DFT results

[PBEsol (partly with r2SCAN force constants) + T-matrix and Boltzmann transport] diamond cubic Si, Y substitutional, charge state -1, off-center Y, free-carrier scattering neglected, defect concentration 1×10²⁰ cm⁻³ (remark: the same calculation in r2SCAN missed its lab check on dopants that give free carriers; from a small supercell, whose images affect the defect strongly; rough, as it relaxed to another structure than r2SCAN's; that move may be an artifact of one k-point; rough, as its distortion may be an artifact of one k-point): lattice contribution to the thermal conductivity at 200 K = 51.9 W/m·K, lattice contribution to the thermal conductivity at 400 K = 31.1 W/m·K, lattice contribution to the thermal conductivity at 600 K = 23.3 W/m·K
[RPBE//rev-vdW-DF2] reaction SiH2I2* → SiH2I* + I* on Si-terminated PtSi(011) (axes b < a < c) precovered with 6.3 Cl per nm², slab cell with a surface area of 1.58 nm² (remark: not checked against measurements; the surface itself rearranges): ΔE of reaction with adsorbates at infinite separation = 1.77 eV